Calculated properties

## Ti$_3$B$_4$ (No. 12), chlorine-on-boron substitution (Cl$_{B}$) (9-fold site), 1-in-20 replacement
r2SCAN results
density of states within about 0.4 eV of the Fermi level: 0.309 states/eV per atom

## HfTa$_7$C$_8$ (No. 10)
r2SCAN+SOC results
density of states within about 0.4 eV of the Fermi level: 0.289 states/eV per atom

## Ta$_2$NbMoCo$_{12}$ (No. 5), neutral cobalt-site vacancy (V$_{Co}$) (site 3 of 6), 32 atoms/cell
PBEsol results
density of states within about 0.4 eV of the Fermi level: 1.045 states/eV per atom

## WIr$_2$Co (No. 40)
PBEsol results
density of states within about 0.4 eV of the Fermi level: 0.703 states/eV per atom
spin polarisation near the Fermi level: 1.06 %
largest spin moment on one atom: 0.225 μB